Rb2ZrCl2I4 in C2/m by DFT (PBEsol) (remark: without LO-TO splitting) => highest optical phonon frequency at Γ 309 cm^-1
intermetallic Rh₂Pd in I4/mmm by PET-MAD-S 1.6 (machine-learned potential) (remark: without LO-TO splitting) => highest optical phonon frequency at Γ 232 cm^-1
intermetallic NiCuAl₂ in Fm-3m by PET-OMat-S (machine-learned potential) (remark: without LO-TO splitting) => highest optical phonon frequency at Γ 303 cm^-1
WTaAs₃ (tungsten tantalum arsenide) in C2/m by PET-OMat-S (machine-learned potential) (remark: without LO-TO splitting) => highest optical phonon frequency at Γ 276 cm^-1
Sn₄GeSSe₉ in Cm by rVV10 (remark: without LO-TO splitting) => highest optical phonon frequency at Γ 261 cm^-1
LaCoC (lanthanum cobalt carbide) in P2₁/c by DFT (PBEsol) (remark: without LO-TO splitting) => highest optical phonon frequency at Γ 719 cm^-1
intermetallic Mg₄Zr₅ in I4/mmm by PET-OMat-S (machine-learned potential) (remark: without LO-TO splitting) => highest optical phonon frequency at Γ 259 cm^-1
intermetallic Ir₇Rh₃ in C2/m by MACE-MPA-0 (machine-learned potential) (remark: without LO-TO splitting) => highest optical phonon frequency at Γ 200 cm^-1
Sn₂ZrS₄Se₂ in C2/m by PET-MAD-S 1.6+D3(BJ) (machine-learned potential) (remark: without LO-TO splitting) => highest optical phonon frequency at Γ 327 cm^-1
intermetallic YNiSn in P-62m by PET-OMat-S (machine-learned potential) (remark: without LO-TO splitting) => highest optical phonon frequency at Γ 202 cm^-1
intermetallic MnCo₄Ni₄ in I4/mmm by PET-OMat-S (machine-learned potential) (remark: without LO-TO splitting) => highest optical phonon frequency at Γ 260 cm^-1
intermetallic MgTiNi in P4/nmm by EAM (force field) (remark: without LO-TO splitting) => highest optical phonon frequency at Γ 271 cm^-1
Mg₂Ir₃Sb (magnesium iridium antimonide) in P-3m1 by SevenNet-0 (machine-learned potential) (remark: without LO-TO splitting) => highest optical phonon frequency at Γ 319 cm^-1
TiHf₃S₄Se₄ in Pm by SevenNet-0+D3(BJ) (machine-learned potential) (remark: without LO-TO splitting) => highest optical phonon frequency at Γ 324 cm^-1
Ag₂MgTeSe₄ in Imma by DFT (PBEsol) (remark: without LO-TO splitting) => highest optical phonon frequency at Γ 233 cm^-1
VCo₂NiSi₅ (vanadium cobalt nickel silicide) in Imm2 by SevenNet-0 (machine-learned potential) (remark: without LO-TO splitting) => highest optical phonon frequency at Γ 380 cm^-1
PdPS in P2₁3 by DFT (PBEsol) (remark: without LO-TO splitting) => highest optical phonon frequency at Γ 422 cm^-1
ZrRh₈Sb₂ (zirconium rhodium antimonide) in Immm by PET-OMAD-S (machine-learned potential) (remark: without LO-TO splitting) => highest optical phonon frequency at Γ 215 cm^-1
TiCuSb (titanium copper antimonide) in I4/mmm by DFT (PBEsol) (remark: without LO-TO splitting) => highest optical phonon frequency at Γ 271 cm^-1
RhAu4 in I4/m by DFT (PBEsol) (remark: without LO-TO splitting) => highest optical phonon frequency at Γ 162 cm^-1
HfZr₄Se₁₀ (hafnium zirconium selenide) in C2/m by rVV10 (remark: without LO-TO splitting) => highest optical phonon frequency at Γ 235 cm^-1
intermetallic BaRhZn₂ in R3m by DFT (r2SCAN) (remark: without LO-TO splitting) => highest optical phonon frequency at Γ 216 cm^-1
Na₄LiI₅ (sodium lithium iodide) in Immm by DFT (PBEsol) (remark: without LO-TO splitting) => highest optical phonon frequency at Γ 217 cm^-1
intermetallic Fe₂Rh₃Cu in P-3m1 by DFT (PBEsol) (remark: without LO-TO splitting) => highest optical phonon frequency at Γ 254 cm^-1